Calculated properties

Compound; Case; Functional; Remark; Result
H₂O + Si(SiH₃)(OSiH₃)₃ reaction yielding Si(OH)(OSiH₃)₃ + SiH₄ in water; non-ionized species at 1 mol·L⁻¹ in pure water, solvent not modeled explicitly; PBE0-D3(BJ)/SMD//B3LYP-D4; checked against only a few measurements; reaction Gibbs energy Δ_rG at 25 °C -105.1 kJ mol⁻¹
stack of amorphous SiO2 on amorphous InGaZnO4 (model 2); interface ID: 2; HSE06; "one small model of the interface; this method missed its lab check"; "VBO, E_VBM(a-InGaZnO₄) − E_VBM(a-SiO₂) 0.73 eV; ΔE_C = E_C(a-SiO₂) − E_C(a-InGaZnO₄) 4.12 eV"
clean AlN(101̄0) slab; C atom (bonded to 2 C and N) of intact adsorbed aniline, θ = 1.08 nm⁻²; HSE06 ΔSCF on r²SCAN+rVV10 geometries; "not checked against measurements; less sure, as electrons probably drifted into a level that the hole pulls down"; C 1s BE shift from C bonded to N and 2 C in aniline vapor 0.25 eV
single gas-phase pair of neutral Y and Lu atoms; lowest electronic state found, classical scattering, repulsive part of the potential, vs. center-of-mass energy; scalar-relativistic CCSD(T); "not checked against measurements; less sure, as one determinant describes the pair poorly"; momentum-transfer cross section at 3000 eV 1.01 Å²
a Si dangling bond (backed by two Ge and one Si) near the interface of HfO2/SiO2 on Si0.75Ge0.25(001) strained to Si; 0.6 Å into the Si0.75Ge0.25 from interface 4, the lower (001) face of Si0.75Ge0.25 against SiO2, total charge 0, reaction: Si-H + NH3 → Si-NH2 + H2; RPBE; "one path at one site in one model; the bonds that change differ from those named; an end point may not be fully relaxed; the path dips below its end; not checked against measurements"; energy of reaction (final minus initial state) 0.20 eV
F on O's site in amorphous In-Ga-Zn oxide (In:Ga:Zn = 4:1:1); charge -1, as a fluoride ion, with two electrons trapped near it, with F bonded to In at 2.18 Å, In at 2.19 Å, In at 2.23 Å; r²SCAN; "a learned potential made the glass; in a larger cell the conduction band may take its electrons"; "highest defect-mode frequency in the harmonic, fixed-host approximation 357 1/cm; net Bader charge of that fluorine atom -0.79 e"
gaseous BBrI⁻; singlet, anion of: bromoiodoboron; ωB97X-D3(BJ); -; "charge on the B atom from Hirshfeld population analysis (HPA) -0.29 e; charge on the Br atom from Hirshfeld population analysis (HPA) -0.31 e; charge on the I atom from Hirshfeld population analysis (HPA) -0.41 e"
hcp Ru(0001) / 7 F atoms nm⁻² / hcp Ru(0001); bottom layer named first, in-plane close-packed directions parallel; RPBE; "the same calculation in r2SCAN missed its lab check; an idealized interface"; W_sep at the weakest cut 1.89 J m⁻²
porous organosilicate glass (SiCOH) with a CH3:Si ratio of 2:3 (Si₂₇C₁₈O₄₅H₅₄ model); one Ar atom, bottleneck geometry for a single cell: centre to nearest atom of the empty glass 2.94 Å, shortest guest–glass separation Ar···H 2.98 Å; r²SCAN+rVV10; the glass is a bond-switching model; "length of the jump through the saddle point 3.6 Å; greatest start-to-end displacement of an atom of the glass matrix in the activated hop 0.1 Å; E_TS − E(shallower site) for that single hop at coarser settings 0.01 eV; single-hop migration barrier from the deeper site (coarser settings) 0.07 eV"
clean (111) facet of Cu; "reaction [C6H8]H* + RuO4 → [C6H8]ORuO2(OH)* at a full inhibitor layer of 1-hexyne (bound by BuCCH → C6H9* + ½ H2; 6.1 per nm²), 1.48 nm² periodic slab, gas held at 10 Pa"; transition-state theory on rev-vdW-DF2//r²SCAN+rVV10; "not checked against measurements; an unconfirmed saddle; each molecule is taken to wait as the bound ion; the adsorbed precursor is ionized, so this holds only at about one per cell; with estimated vibrations"; "log₁₀ of the net reaction rate per surface site (s⁻¹) at 150 °C, side reactions ignored -3.6; log₁₀ of the net reaction rate per surface site (s⁻¹) at 250 °C, side reactions ignored -3.0; log₁₀ of the net reaction rate per surface site (s⁻¹) at 350 °C, side reactions ignored -4.2"
SiH3SiH adsorbed on Si-terminated ZrSi2(021) (axes c < a < b); -; r²SCAN+rVV10//rev-vdW-DF2; "the same calculation in rev-vdW-DF2 missed its lab check; a bond is so stretched that an adsorbate may be little more than its pieces"; formation energy referenced to gas-phase SiH₄ and H₂ -1.24 eV
hydroxylated anatase TiO₂(001) with 4.7 terminal OH/nm²; "reaction O-Ti(NMe2)3* + H2O → O-Ti(NMe2)2(OH)* + HNMe2 (co-reactant's ligand exchange; following O-H* + Ti(NMe2)4 → O-Ti(NMe2)3* + HNMe2; the grafted Ti is bonded to one O of the surface), 1.28 nm² simulation cell"; transition-state theory on RPBE//r²SCAN+rVV10; "r2SCAN+rVV10 missed its lab check on barriers; a barrierless path may exist; a higher saddle may lie on the way; a lower path may exist"; log10 k (s⁻¹) for barrier crossing from the adsorbed state, 300 °C 3.3
SiHF₂* → SiHF* + F* step on the Si-terminated PtSi(011) slab (axes b < a < c); -; harmonic transition-state theory on r²SCAN+rVV10//rev-vdW-DF2; the same calculation in rev-vdW-DF2 missed its lab check on barriers; "log10 of the forward rate coefficient in s⁻¹ at 200 °C 5.4; log10 of the forward rate coefficient in s⁻¹ at 300 °C 6.6; log10 of the forward rate coefficient in s⁻¹ at 400 °C 7.4; log10 of the reverse reaction rate per site in s⁻¹ at unit coverages and 300 °C 5.2"
single gas-phase pair of neutral F and Sn atoms; lowest-energy state found, zero impact parameter, as a function of c.m. collision energy; scalar-relativistic CCSD(T); not checked against measurements; "r_min at 1000 eV 0.4833 Å; r_min at 3000 eV 0.3151 Å"
indium phosphide (InP); H interstitial (Hᵢ), total magnetic moment 1 μB for q = 0 and 0 μB for q = -1, metastable configuration at q = 0; HISS; "one charge is never the lowest (negative U); such values missed their lab check"; "E_em for electron capture at q = 0 (vertical, if radiative) 0.46 eV; vertical electron photoionization energy of the defect in charge state -1 1.53 eV; vertical emission energy for radiative hole capture at charge state -1 0.20 eV; vertical hole photoionization energy of the defect in charge state 0 1.27 eV"
β-Si3N4(0001) with 6.0 NH2 and 6.0 NH per nm²; etch step (*N)2(*NH)SiH + HF(g) → (*N)2(*NH)SiF + H2(g) (HF replacing H), 1.50 nm² cell; RPBE//r²SCAN+rVV10; r2SCAN+rVV10 missed its lab check on barriers; "E(TS) − E(adsorbed reactants) 1.58 eV; ΔE_TS vs. isolated reactants 1.33 eV; reverse barrier from the adsorbed products 2.59 eV"